We ran rev-vdW-DF2 on the reaction RhCl3* → RhCl2* + Cl* on Rh(211) (remark: this method missed its lab check; it probably has a faster way to split) and found that its activation energy (Ea) relative to the adsorbed reactant state is 0.04 eV and its transition-state energy referenced to the vapour-phase reactant is -6.18 eV.
We ran optB88-vdW//rev-vdW-DF2 on the reaction cyclo[C(CCH)CHCHCHCHCH]* → cyclo[C(CCH)CCHCHCHCH]* + H* on Mo(110) precovered with 10.7 O per nm² (1.12 nm² of surface per periodic cell) (remark: the same calculation in rev-vdW-DF2 missed its lab check on clean surfaces' barriers; the layer rearranges into a higher form than its reference, and a lower one may exist; the layer has a lower arrangement that the search missed) and found that its activation energy (Ea) relative to the adsorbed reactant state is 1.47 eV.
When the reaction IrCp(CO)2* → Ir(cyclo[CCHCHCHCH])(CO)2* + H* on Ir(211) is calculated with optB88-vdW//rev-vdW-DF2 (remark: the same calculation in rev-vdW-DF2 missed its lab check; a pose with a barely broken bond is lower; it probably has a faster way to split), the activation energy (Ea) relative to the adsorbed reactant state is 0.69 eV.
We ran rev-vdW-DF2 on surface decomposition of SiCl3I* to SiCl2I* + Cl* on the Si termination of TiSi2(111) in the C54 phase (remark: this method missed its lab check) and found that its activation energy (Ea) relative to the adsorbed reactant state is 0.49 eV and its transition-state energy referenced to the vapour-phase reactant is 0.03 eV.
We ran RPBE//rev-vdW-DF2 on the elementary step Al(CH3CH(CH2)CH3)3Cl* → Al(CH3CH(CH2)CH3)3* + Cl* over the Al–Ni-terminated (110) surface of NiAl and found that its activation energy (Ea) relative to the adsorbed reactant state is 0.09 eV.
We ran rev-vdW-DF2 on the reaction H2* → 2 H* on Si-terminated tetragonal MoSi2(112) precovered with 16.9 Si per nm² (1.24 nm² cell) (remark: this method missed its lab check on clean surfaces' barriers; the surface itself rearranges; the layer rearranges into a lower form than its reference; the layer has a lower arrangement that the search missed; counts from the reactant's rearranged layer) and found that its activation energy (Ea) relative to the adsorbed reactant state is 0.76 eV and its Ea,rev (from separately adsorbed products) is 2.08 eV.
We ran optB88-vdW//rev-vdW-DF2 on dissociation of adsorbed cyclo[C(C(C)(CH3))CCC(CH2)CHCH] into cyclo[C(C(C)(CH3))CCC(CH)CHCH]* and H* on Ru(0001) (remark: the same calculation in rev-vdW-DF2 missed its lab check) and found that its activation energy (Ea) relative to the adsorbed reactant state is 0.92 eV.
When SiClCH3* decomposition to CH3* and SiCl* over the Si-terminated (210) facet of TiSi (lattice parameters ordered b < c < a) is calculated with optB88-vdW//rev-vdW-DF2 (remark: the same calculation in rev-vdW-DF2 missed its lab check), the activation energy (Ea) relative to the adsorbed reactant state is 1.23 eV.
We ran RPBE//rev-vdW-DF2 on CH3CH2CH2CH2* dissociation to CH3CH2CH2CH* + H* on the RhAl(110) surface exposing both Al and Rh and found that its activation energy (Ea) relative to the adsorbed reactant state is 0.64 eV.
We ran RPBE//rev-vdW-DF2 on Ti(NH2)(HI)I(ads) → Ti(NH2)I(ads) + HI(ads) on mixed-terminated (N/Ti) TiN(100) (remark: the top lies below the separated reactants or products) and found that its activation energy (Ea) relative to the adsorbed reactant state is 0.13 eV.
We ran rev-vdW-DF2 on bond cleavage in Mo(NH)I3* yielding Mo(NH)I2* and I* on the Mo/N-terminated (001) facet of β-phase Mo2N (remark: this method missed its lab check; the program warned about an electronic state) and found that its activation energy (Ea) relative to the adsorbed reactant state is 0.01 eV.
We ran r2SCAN+rVV10//rev-vdW-DF2 on CH3CCHC(ads) → CH3C(ads) + CHC(ads) on mixed-terminated (Ni/Si) NiSi(111) (remark: the same calculation in rev-vdW-DF2 missed its lab check) and found that its activation energy (Ea) relative to the adsorbed reactant state is 2.09 eV.
When the reaction Al(CH3CH(CH2)CH3)I* → Al(CH3CH(CH2)CH3)* + I* on Al/Sc-terminated Al3Sc(111) is calculated with RPBE//rev-vdW-DF2, the activation energy (Ea) relative to the adsorbed reactant state is 0.10 eV.
When HCHO_ad → CH2_ad + O_ad on Al-terminated γ-TiAl (110) is calculated with RPBE//rev-vdW-DF2 (remark: a structure isn't fully relaxed; may include the slab's own magnetism), the activation energy (Ea) relative to the adsorbed reactant state is 0.58 eV and the transition-state energy referenced to the vapour-phase reactant is -0.66 eV.
We ran optB88-vdW//rev-vdW-DF2 on dissociation of adsorbed Nb(CH3)Cl2 into Nb(CH3)Cl* and Cl* on Si-terminated NbSi2(10-12) (remark: the same calculation in rev-vdW-DF2 missed its lab check; the surface itself rearranges) and found that its activation energy (Ea) relative to the adsorbed reactant state is 0.55 eV.
We ran r2SCAN+rVV10//rev-vdW-DF2 on dissociation of adsorbed CH3CH into CH2CH* and H* on Si-terminated TaSi2(10-12) (remark: the same calculation in rev-vdW-DF2 missed its lab check) and found that its activation energy (Ea) relative to the adsorbed reactant state is 0.67 eV.
When the reaction cyclo[CH2CH2CH2CH2CH2CH2CH2CH]* → cyclo[CH2CH2CH2CH2CH2CH2CHCH]* + H* on Si-terminated PtSi(011) (axes b < a < c) is calculated with RPBE//rev-vdW-DF2, the activation energy (Ea) relative to the adsorbed reactant state is 1.43 eV.
We ran RPBE//rev-vdW-DF2 on the reaction CH3NH* → CH3* + NH* on Co(0001) and found that its activation energy (Ea) relative to the adsorbed reactant state is 1.30 eV.
We ran r2SCAN+rVV10//rev-vdW-DF2 on CH3N(C)CH3* → CH3N(C)CH2* + H* on Cu(111) (remark: the same calculation in rev-vdW-DF2 missed its lab check) and found that its activation energy (Ea) relative to the adsorbed reactant state is 1.64 eV.
We ran r2SCAN+rVV10//rev-vdW-DF2 on the surface reaction Ir(CH2CHCH2)(CO)3* → Ir(CH2CHCH)(CO)3* + H* on the Si-terminated IrSi(011) surface (axes b < a < c) (remark: the same calculation in rev-vdW-DF2 missed its lab check) and found that its activation energy (Ea) relative to the adsorbed reactant state is 1.86 eV and its transition-state energy referenced to the vapour-phase reactant is -1.67 eV.
We ran rev-vdW-DF2 on the reaction IrF3* → IrF2* + F* on Al/Ir-terminated IrAl(110) (remark: this method missed its lab check; further bonds break past the saddle) and found that its activation energy (Ea) relative to the adsorbed reactant state is 0.59 eV.
When the reaction iPr-dad* → 2 CH3CH(CH3)NCH* on Al/Co-terminated CoAl(110) (iPr-dad: 1,4-diisopropyl-1,4-diazabutadiene) is calculated with rev-vdW-DF2 (remark: this method missed its lab check), the activation energy (Ea) relative to the adsorbed reactant state is 0.33 eV and the transition-state energy referenced to the vapour-phase reactant is -2.90 eV.
We ran RPBE//rev-vdW-DF2 on CH3CH(CH2)NC(CH3)NCH(CH3)CH3_ads → CH3CH(CH3)NC(CH3)NC(CH2)CH3_ads + H_ads on aluminum-terminated theta-phase CuAl2(001) and found that its activation energy (Ea) relative to the adsorbed reactant state is 1.10 eV.
When the reaction Ti(N(CH3)2)3(Cp)* → Ti(N(CH3)2)3* + (Cp)* on Al-terminated Al3Ti(110) is calculated with rev-vdW-DF2 (remark: this method missed its lab check; the barrier may be too low, as DFT didn't follow the whole path; DFT didn't follow the whole path), the activation energy (Ea) relative to the adsorbed reactant state is 1.14 eV and the transition-state energy referenced to the vapour-phase reactant is 0.04 eV.
When the reaction Ta((CH3)3CN)(N(CH3)2)(NH3)* → Ta((CH3)3CN)(HN(CH3)2)(NH2)* on N-terminated ε-TaN(10-11) is calculated with rev-vdW-DF2 (remark: this method missed its lab check), the activation energy (Ea) relative to the adsorbed reactant state is 1.48 eV.